crystal; space group; method; remark; lowest optical phonon frequency at Γ (imaginary shown as negative) [1/cm]
FeCoPt; Imm2; MACE-MPA-0 (machine-learned potential); -; 129.6
Fe₃PtNi₂; C2/m; EAM (force field); -; 113.6
SnGe3Se2Te2; Cm; PET-OMat-S (machine-learned potential); -; 48.88
Ti₂NbN₃; P3̄m1; MACE-MPA-0 (machine-learned potential); -; 134.9
Fe₂Pt₃Ni; P2/m; SevenNet-0 (machine-learned potential); -; 48.02
MgPbSeTe; R3m; DFT-PBE; -; 57.17
PdNi₃; Pmmm; SevenNet-0 (machine-learned potential); -; 100.3
MnFeNi₂; I4̄m2; PET-OMat-S (machine-learned potential); -; 204.8
HfMoN₂; P6̄m2; MACE-MPA-0 (machine-learned potential); doubtful: it relaxed to a cell whose proportions differ from the given one's by over 8%; -70.94
Al₂CTe; R3m; DFT-PBE; -; 110.1
Tl₂BiSbSe₄; C2/m; DFT-PBEsol; -; 39.36
InGaSb2; P3m1; PBEsol+D3; -; 28.75
HfZrVN3; P3m1; DFT-PBE; doubtful; 119.5
PdNi₂; P3̄m1; EAM (force field); -; 83.91
HfMoP₂; Imm2; PET-OMat-S (machine-learned potential); -; 133.4
Ga₄AlP₅; I4̄; PET-OMAD-S (machine-learned potential); -; 105.5
FeTi₂S₂Se₂; C2/m; MACE-MPA-0 (machine-learned potential); -; 106.6
GeSi4C; Imm2; SevenNet-0 (machine-learned potential); doubtful: it relaxed to a cell whose proportions differ from the given one's by over 8%; 112.5
HfZrCN; Pmn2₁; MACE-MPA-0 (machine-learned potential); -; 124.5
In₂Ga₃PAs₄; R3m; PET-OMAD-S (machine-learned potential); -; 34.10
RuNiGe₂; P2₁; MACE-MPA-0 (machine-learned potential); -; 98.54
Mn₃Ni₆InGa₂; P3̄m1; DFT-PBE; -; 57.83
CrFeCoZn; F-43m; MACE-MPA-0 (machine-learned potential); -; 119.4
In₄AlP₃As₂; Cm; DFT-PBEsol; -; 49.35
MnFe₆; C2/m; MEAM (force field); -; 85.87
Na₃Cl₂Br; P6̄m2; MACE-MPA-0 (machine-learned potential); -; 49.27
MgCd₄Se₅; I4̄m2; MACE-MPA-0 (machine-learned potential); -; 34.68
TaAsP; C2/m; PET-OMat-S (machine-learned potential); -; 116.5
CaAl₂PbSi; P3m1; DFT-PBE; -; 62.19
Cd₂HgF₆; Immm; PET-MAD-S 1.6 (machine-learned potential); -; 81.19
Li₄Mg; C2/m; SevenNet-0 (machine-learned potential); -; 107.8
Ba₂TiNbS₆; P3̄m1; DFT (LDA); -; -73.94